Calculated properties

compound, case, functional, remark, (2+/0) level's depth below the conduction band minimum [eV], "+2/0 defect level depth below the conduction band edge (positive = below EC), after any hop to a lower-energy site in each charge state [eV]"
an O vacancy in amorphous InGaZnO4 (cooled at 3 K/ps), mean over 3 sites with 2 In + 1 Ga around the O site, HSE06, "a learned potential made the glass; not checked against measurements; the RPA puts such levels lower in energy; leaves out sites that trap nothing; some of its traps are shallow in r2SCAN, and may ionise in a larger cell", -0.12, -0.12